Calculated properties

crystal	space group	case	theory	remark	result
clean C54-TiSi2(001) slab	-	C atom (in C3CoO3; bonded to O and Co, and to Si and Ti of the surface) of reacted Co(CO)3(NO) (split into C3CoO3 (on Si and Ti), N (on Si and Ti) and O (on Si and Ti)), coverage 0.64 per nm²	r2SCAN ΔSCF on r2SCAN+rVV10 geometries	not checked against measurements; the thin slab distorts; the surface is metastable, as it has a lower form; other products may be lower	C 1s BE shift (adsorbate-free surface WF added, ref. C bound to O and Co in Co(CO)3(NO) gas) -4.61 eV; initial-state part of the C 1s shift (relative to C bonded to O and Co in gaseous Co(CO)3(NO), after adding the adsorbate-free surface's work function) -0.76 eV; final-state (screening) part of the C 1s shift (relative to C bonded to O and Co in gaseous Co(CO)3(NO), after adding the adsorbate-free surface's work function) -3.85 eV
interstitial In atom in amorphous hydrogenated silicon carbonitride, a-SiCN:H, containing 21 at.% H	-	charge +3, Fermi level at mid-gap, mean over cells' lowest sites	r²SCAN	not checked against measurements; the glass is a bond-switching model; the guest binds to a flaw of the glass in some cells; the glass settled further in some cells	solution energy referenced to bulk In 3.97 eV; solution energy with a gas-phase In atom as reference 1.57 eV
F-modified GaN(0001) surface (3 F per 4 top Ga) after exchanging 5.7 N per nm² for 3 F each	-	removal of one surface atom as GaF3(g), 1.05 nm² cell	RPBE//r2SCAN+rVV10	not checked against measurements; a rebuilt layer, which a real surface needn't reach; an upper bound; the polar slab has an unscreened field	lowest removal energy found among the sites, with any ligands supplied by the surface 0.38 eV
amorphous indium gallium zinc oxide with an atomic ratio of In:Ga:Zn = 5:1:6	-	O atom (bonded to 1 In, 1 Ga and 2 Zn at 1.88 to 2.29 Å), defect-free, quenched sample 6	r2SCAN with semicore states	such values missed their lab check; a learned potential made the glass; the sign means little, as η is near 1	¹⁷O C_Q -2.14 MHz
SiH2I* on Si-terminated CoSi2(111) at a preadsorbed EtCp coverage of 3.4 nm⁻²	-	1.49 nm² cell	optB88-vdW//rev-vdW-DF2	the same calculation in rev-vdW-DF2 missed its lab check on clean surfaces; the layer rearranges into a higher form than its reference, and a lower one may exist; the layer has a lower arrangement that the search missed; the clean surface's cell may differ in width	ΔΔE_ads vs. clean surface (positive = weaker binding) 0.23 eV
hydroxylated (-111) surface of monoclinic HfO2 with 2.3 terminal and 2.3 bridging OH groups per nm²	-	Si atom (bonded to 3 I, and to O of the surface) of intact adsorbed SiI4, coverage 0.76 per nm²	r2SCAN on r2SCAN+rVV10 geometries	partly dissociated, with a bond stretched by over 18%; at best metastable, as a reacted form is lower	Q_Bader of Si (ground state) 2.10 e; Bader charge on Si in the core-hole state, including the charge of the hole 1.04 e; extra electrons in the adsorbate's Bader volumes with the core hole relative to the ground state (overestimate of charge transfer) 0.29
gallium monoarsenide	-	Si-on-As substitution next to an interstitial Li atom, charge 0, C3v symmetry, local vibrational mode: the 2nd highest of 4, shared by the defect's Si and Li, 2-fold degenerate	r²SCAN	-	KE(defect Li)/KE(mode) 0.70; KE(defect Si)/KE(mode) 0.16; squared amplitude of the normalised mass-weighted eigenvector on a Ga atom 2.41 Å from the defect Si, larger of 2 such values 0.02; kinetic energy fraction of the mode localized on the smaller contributor of the 2 Ga neighbors at 2.41 Å from the defect Si 0.02
vapor-phase ligand metathesis of NiCl2 with AlH(CH3)2 giving NiHCl and Al(CH3)2Cl	-	-	PW6B95-D3(BJ)//ωB97X-D3(BJ)	not checked against measurements	enthalpy of reaction at 298 K -23.8 kJ mol⁻¹
amorphous Si:H at 10 at.% H concentration (cell composition H12Si108)	-	reaction Si-H + H2S → Si-SH + H2 of one molecule with one Si-H bond, at one 1.5 Å bond picked for a low product, with the attacked Si bonded to 1 H and 3 Si, and the leaving H to 1 Si	rev-vdW-DF2 on r2SCAN+rVV10 geometries	barely checked against measurements; a learned potential made the glass; other bonds change too; probably about 0.2 eV too low, to judge by coupled cluster on molecules; includes the molecule's move from another atom, where it may react more easily	activation energy Ea from the lowest-energy pre-reaction state at the bond 1.71 eV
reconstructed a-SiO2 surface with F	-	one impact of a neutral 5 eV Cl atom, incident along the normal, on a line that passes 0.56 Å from F 1.4 Å below the top and 0.92 Å from Si 2.3 Å below the top, slab at 0 K, at the moment of the greatest force on the projectile	r2SCAN+rVV10 on r2SCAN geometries	not checked against measurements; one trajectory, not a mean; a learned potential made the glass	potential energy U, with U = 0 for the slab at rest and the projectile infinitely far away 2.01 eV
HfO2/Si(001) interface	-	O atom (bonded to 3 Hf at 2.00 to 2.17 Å; 2.4 Å from the defect's centre; 7.1 Å into the amorphous HfO2 from the other interface) at an O vacancy (charge 0; 6.6 Å into the amorphous HfO2 from the interface) in a stack	r2SCAN ΔSCF on HSE06 geometries	atoms' shifts narrowly missed their lab check; one small model of the interface	O 1s core-level shift relative to the same atom in the defect-free structure 0.45 eV
tetragonal rutile tin(IV) oxide	-	Y-on-Sn substitution, charge +1, spin 1, about C2v symmetry, nucleus: Sn with 6 O at 1.99 to 2.16 Å, 2.16 Å from the atom with the most spin, mean of 2 alike	HSE	the isotropic part lacks core polarization	smallest-magnitude ¹¹⁹Sn A-tensor principal component 52.3 MHz; intermediate-magnitude principal component of the tin-119 hyperfine interaction 55.8 MHz; largest-magnitude ¹¹⁹Sn A-tensor principal component 62.5 MHz
gallium zinc oxide (amorphous, 2 Ga per 1 Zn)	-	O atom (bonded to 2 Ga and 2 Zn; 2.82 Å from the defect) at an O vacancy (charge +2; the missing O was bonded to 2 Ga and 1 Zn; nearest metals Zn at 2.4 Å, Ga at 2.5 Å, Ga at 2.8 Å, Ga at 2.9 Å and Zn at 3.3 Å)	HSE06 on r2SCAN geometries	such values missed their lab check; a learned potential made the glass	¹⁷O C_Q -2.37 MHz
transition state for the gas-phase ligand-exchange reaction NbI5 + BCl3 → NbClI4 + BCl2I	-	singlet path, step 1 of 2	ωB97X-D3(BJ)	-	imaginary frequency ν‡ (absolute value) 99 cm-1; Σq_Hirshfeld (atoms of reactant 1) 0.08 e
elementary step NH3* → NH2* + H* on CH2CHCH2-covered Ir(111) with 1.9 preadsorbed CH2CHCH2 per nm²	-	1.03 nm² cell	harmonic transition-state theory on optB88-vdW//rev-vdW-DF2	the same calculation in rev-vdW-DF2 missed its lab check on clean surfaces' barriers	log10(k1/s⁻¹), forward step, T = 200 °C 2.0; log10(k1/s⁻¹), forward step, T = 300 °C 3.8; log10(k1/s⁻¹), forward step, T = 400 °C 5.1; log10 of the reverse rate coefficient in s⁻¹ per surface site at 300 °C, for unit coverages of the reacting species 5.9
O-vacancy defect close to the Al2O3 (amorphous)/ZnO(11-20) heterointerface	-	3.5 Å into the amorphous Al2O3 from interface 2, at a site bonded to 3 Al	HSE	one site in one model; this method missed its lab check	isotropic 27Al hyperfine splitting constant of the atom bearing the most spin density, in the +1 charge state 549.5 MHz
amorphous Ga-Zn oxide (Ga:Zn = 1:2)	-	O atom (neighbours Zn at 1.97 Å (which has 4 O), Zn at 1.97 Å (4 O), Zn at 1.98 Å (4 O), Zn at 2.25 Å (4 O); 2.31 Å from the defect) at an O vacancy (charge 0; the missing O was bonded to 4 Zn; nearest metals Zn at 1.7 Å, Zn at 1.8 Å, Zn at 2.0 Å, Zn at 3.1 Å and Zn at 3.3 Å), 1 eV broadening, energy scale calibrated to ZnO's measured peak	LAK with a full core hole on r2SCAN geometries	such values missed their lab check; a learned potential made the glass	E_onset (O K-edge, σ = 0.25 Mb) 531.23 eV; normalized first moment of the O K-edge XAS spectrum over 528–548 eV 538.21 eV; oxygen K-edge absorption peak energy (1st of 2 peaks) 535.3 eV; O K-edge absorption peak energy (2nd of 2 peaks) 542.3 eV
gas-phase formation of Ge(OCH3)4 and H2 from GeH(OCH3)3 and CH3OH by protonolysis	-	-	transition-state theory with Eckart tunneling on PW6B95-D3(BJ)//ωB97X-D3(BJ)	the same calculation in ωB97M-V missed its lab check on rates	log10 k_HPL at 100 °C (k in cm³/molecule/s) -33.6; log10 k_HPL at 200 °C (k in cm³/molecule/s) -29.8; log10 k_HPL at 300 °C (k in cm³/molecule/s) -27.2; log10 k_HPL at 400 °C (k in cm³/molecule/s) -25.4
bare Co(0001)	-	surface Co atom (bonded to 9 Co, and to 2 C and Ru of the adsorbate; 0.1 Å above the adsorbate-free surface's top heavy atom) beside intact adsorbed tricarbonyl(1,3-cyclohexadiene)ruthenium, coverage 1.19 per nm²	PBEsol ΔSCF on r2SCAN+rVV10 geometries	its lab check passed, but had no case like this; about the mean of a spin-split line	Co 2p3/2 relative binding energy (substrate line set to zero) -0.04 eV
γ-InSe (R3m) doped with P on 3.12% of the Se sites (5.3×10²⁰ cm⁻³)	-	bulk layered crystal, periodic array of neutral dopants, site beside 3 In (in its layer's lower half, along z), at the undoped r2SCAN+rVV10 lattice, site symmetry 3m, no spin-orbit coupling	HSE06 on r2SCAN+rVV10 geometries	this method missed its lab check; another form is close in energy, and other methods may prefer it	calculated energy gap change due to doping, between the band edges of host character -0.136 eV
gaseous MgH(NiPr2)	-	name: (diisopropylamido)hydridomagnesium	G0W0@ωB97X-D3(BJ)//ωB97X-D3(BJ)	not checked against measurements	binding energy of occupied level 14, counted from the highest, with levels of like energy grouped 18.0 eV; binding energy of occupied level 15, counted from the highest, with levels of like energy grouped 19.5 eV; binding energy of occupied level 16, counted from the highest, with levels of like energy grouped 22.4 eV; binding energy of occupied level 17, counted from the highest, with levels of like energy grouped 22.8 eV; binding energy of occupied level 18, counted from the highest, with levels of like energy grouped 24.9 eV; binding energy of occupied level 19, counted from the highest, with levels of like energy grouped 27.0 eV
cubic trimolybdenum silicide	Pm-3n, No. 223	vacancy-assisted Zr migration, on Mo's site, paired with a vacancy of Mo	RPBE on r2SCAN geometries	not checked against measurements; activation energies built on it missed their lab check	activation energy for migration in three dimensions 3.41 eV; maximum saddle-point energy of the dopant-moving jumps, with the lowest dopant–vacancy pair as zero 3.32 eV
gallium monophosphide	-	Ti-on-Ga substitution, charge 0, spin 1/2, about D2 symmetry	DD-PBE0 on HSE06 geometries	-	total spin-up minus spin-down population of the Ga atoms 0.08 electrons; total spin-up minus spin-down population of the P atoms 0.03 electrons; total spin-up minus spin-down population of the Ti atoms 0.89 electrons
amorphous In-Ga-Zn oxide (In:Ga:Zn = 1:2:1)	-	O atom (bonded to 2 Ga and 1 Zn; 3.68 Å from the defect) at an O vacancy holding two H (charge +2; as one H on metal and a hydroxyl; the missing O was bonded to 1 In, 1 Ga and 1 Zn; nearest metals Zn at 1.9 Å, Ga at 2.1 Å, In at 2.9 Å, Ga at 3.3 Å and Ga at 3.3 Å)	r²SCAN	such values missed their lab check; a learned potential made the glass	¹⁷O C_Q 5.55 MHz; quadrupolar asymmetry parameter ηQ 0.77
Si(110):H (1 H per top Si) + 3.2 HCl/nm²	-	recoil ejection of SiHCl2 from the surface, kick along the outward normal to the group SiHCl2 as a whole, which has 1 Si-Si bond to the surface and whose Si lies 1.43 Å below the highest atom, 1.25 nm² cell at 0 K	r2SCAN molecular dynamics	this method missed its lab check on differences between elements' cohesive energies; the threshold for a recoil of one of its atoms alone could be quite different	recoil energy at the ejection threshold 4.95 eV; threshold recoil energy normalized to the frozen-atom removal energy 1.72
deprotonation of aqueous [Bi(C2H8N2)(H2O)5]³⁺ to give [Bi(C2H8N2)(OH)(H2O)4]²⁺ and H⁺	-	ligand, in any protonation state: ethylenediamine	r2SCAN-D4/SMD//B3LYP-D4 with no outer waters and a literature proton hydration energy	the same calculation in ωB97M-V/SMD missed its lab check; the method's mean absolute error on like measurements is 4.0 log units	pKa value at 25 °C -0.5
ZnTe (F-43m) with N on 6.25% of the Te sites (1.1×10²¹ cm⁻³)	-	periodic array of neutral dopants, at the undoped r2SCAN+rVV10 lattice, no spin-orbit coupling	HSE06 on r2SCAN geometries	this method missed its lab check	Burstein–Moss shift ΔEBM (undoped host, rigid bands, same hole concentration) 0.465 eV; rigid-band m*_opt of the dopant-free host at matched hole concentration 0.533 m_0; bare plasma frequency ωp of the pristine host under rigid-band p-type doping to the same carrier density 1.70 eV
SiHI2* → SiI2* + H* on the Sc/Si-terminated ScSi(010) surface (lattice constants c < a < b)	-	-	optB88-vdW//rev-vdW-DF2	the same calculation in rev-vdW-DF2 missed its lab check; only an estimate, as no saddle converged; a reactant or product has no intact minimum; further bonds break past the saddle	activation energy from the adsorbed reactant 0.34 eV
monoclinic ZrO2	P21/c	Bi on Zr's site, net spin 0 μB at charge +1 and 1 μB at charge 0	DD-r2SCAN + one-dimensional multiphonon theory with HSE06 coupling	one charge is never the lowest (negative U); from an extrapolated curve; other routes probably dominate; such values missed their lab check badly, and real capture can be far faster	σn (direct multiphonon, 300 K, q = +1) 1.2e-22 cm²
(0001)-oriented β-Si3N4 with 6.0 NH2 and 6.0 NH surface species per nm²	-	band of the O-C stretch of CH3 bonded to O (2 modes per cell) at the reacting site after the step N-H* + SiPh(OMe)3 → N-SiPh(OMe)2* + MeOH, 1.5 nm² cell	GGA-PBEsol	not checked against measurements; the product may have lower forms	integrated IR absorption intensity per cell, polarised along the surface normal 53 km/mol
F diffusion along the Σ11 (113)[1-10] symmetric tilt grain boundary in bcc W	-	-	GGA-PBEsol	the same calculation in r2SCAN missed its lab check	Q = E_f + Em along [1-10] (E_f = 0 if no defect must form) 0.67 eV; Q = E_f + Em along [33-2] (E_f = 0 if no defect must form) 3.36 eV; activation energy difference relative to bulk diffusion, along the easiest direction -0.37 eV; lowest grain-boundary diffusion activation energy relative to bulk, including the segregation energy -3.68 eV
α-aluminum(III) oxide	-	Zn-on-Al substitution next to an interstitial H atom, net spin 2 μB at charge +2 and 1 μB at charge +1	HSE	it has rearranged away from the named sites; one vibration describes it poorly; from an extrapolated curve; such barriers missed their lab check, and real ones can be far lower	Eb (Marcus), hole capture, q = +1 0.16 eV